DFT results

IrRuY4 (C2/c), neutral Y vacancy (12-fold site), 24-atom cell, chemical potentials of the pure elements | r²SCAN+SOC (remark: doubtful: it includes the strain energy of another functional's geometry) | formation energy E_f: 2.42 eV
Ni2PtW (I-4m2), neutral W on the Ni site (site 2 of 2), simulation box of 36 atoms | PBEsol | D(E) averaged from about 0.4 eV below to about 0.4 eV above EF: 0.729 states/eV per atom
Ga3ZnZr2 (R-3m), Ti incorporated on the Zr sublattice, 1 of 8 replaced | r²SCAN+SOC | D(E) averaged from about 0.4 eV below to about 0.4 eV above EF: 0.450 states/eV per atom
VPd3 (Pm-3m) | LDA (remark: not the ground state; doubtful: it includes the strain energy of another functional's geometry) | enthalpy of formation: -0.23 eV/atom
Li2RbF3 (Immm), (100) facet, 3.8 Å slab | PBEsol | E_vac − E_CBM: 1.08 eV
yttrium bromide, neutral Br vacancy in a sheet, simulation box of 32 atoms | LDA (remark: doubtful: the cell's symmetry or starting geometry may have kept it from a lower structure) | vacuum work function: 3.63 eV
V3Mo2Ru (Cmmm), (010) surface, 19.2 Å film | r²SCAN | specific surface energy: 2.92 J/m2
HfCoSi (P4/nmm), (100) surface, 9.2 Å film | HSE06 | computed band gap: 0.00 eV
NiCs2Cl5 (I4mm) | optPBE-vdW | enthalpy of formation: -1.52 eV/atom
CaAl2B2O7 (R-3c) | MACE-MPA-0 (machine-learned potential) | cell volume per atom: 13.4 A^3/atom
Ga4Bi3Sb (P-43m) | HSE06 (remark: doubtful: it includes the strain energy of another functional's geometry) | mixing enthalpy with respect to F-43m GaSb and F-43m GaBi: 5.242 meV per atom
Al2In3P3As2 (Imm2), (100) facet, 6.1 Å slab | sX-LDA | E_vac − E_CBM: 4.86 eV
Rh4CaP3 (P4/mmm), Pt incorporated on the Rh sublattice, 1 of 16 replaced | AM05 | D(E) averaged from about 0.4 eV below to about 0.4 eV above EF: 0.401 states/eV per atom
Rh7Ru (Fm-3m) | SCAN | D(E) averaged from about 0.4 eV below to about 0.4 eV above EF: 1.238 states/eV per atom
Sn2Te5 (C2/m) | r²SCAN | a-axis length: 14.61 Å | b: 4.317 Å | unit cell dimension c: 9.915 Å | mass per unit volume: 5.637 g cm⁻³ | mean nearest-neighbour (NN) spacing: 2.879 Å | lattice parameter β (conventional cell): 124.5 degrees
GaAu5CaGe (Imm2) | PBEsol | D(E) averaged from about 0.4 eV below to about 0.4 eV above EF: 0.358 states/eV per atom | frequency of the highest optical mode at Γ in the computed cell: 230.8 1/cm